DFT results

At the r2SCAN level, SnMn3O [R-3m, No. 166] (at the lattice parameters of Mn3SnC) shows a net spin moment of 0.00 μ_B/atom.

According to PBE+U, BaMn3Ni4O12 [Im-3] has a net spin moment of 0.75 μ_B/atom.

According to PBE+U, NiCoSrBaO5 [Pmmm, No. 47] (under 2 GPa) (remark: doubtful: the run may have ended in a false, metastable or unconverged electronic or spin state) has a net spin moment of 0.55 μ_B/atom.

According to PBEsol, a sheet of CoTiO2Br2 (-1% uniaxial strain in its plane, at right angles to a shortest lattice vector) has a net spin moment of 0.50 μ_B/atom.

At the PBEsol level, CrTiZrN3 [P3m1, No. 156] (remark: not the ground state) shows a net spin moment of 0.32 μ_B/atom.

At the r2SCAN level, Fe2CdB2O7 [R-3c, No. 167] shows a net spin moment of 0.00 μ_B/atom.

At the rSCAN level, MoTiSr2O6 [I4/m, No. 87] (remark: doubtful) shows a net spin moment of 0.16 μ_B/atom.

According to r2SCAN, FeRb2P2O7 [P-421m, No. 113] has a net spin moment of 0.00 μ_B/atom.